Formula, Case, Functional, Remark, Mean radius R_1 of the first coordination shell of Zn [Å], Distance of Zn from the ideal lattice position [Å], Average first-shell distance around the replaced atom in the undoped lattice [Å]
"Zn-substituted InAlP₂ (P-4m2, 6.25% of Al atoms replaced, dopant density 6.8×10²⁰ cm⁻³)", "ordered alloy, periodic array of neutral dopants, at the undoped r2SCAN lattice, site symmetry -42m", r2SCAN meta-GGA, not checked against measurements, 2.392, 0.00, 2.389